DFT results

r²SCAN run on YCu11Ga (space group C2/m) finished: nearest neighbours (Cu–Cu) = 2.39 Å, nearest neighbours (Cu–Ga) = 2.39 Å, nearest neighbours (Y–Cu) = 3.01 Å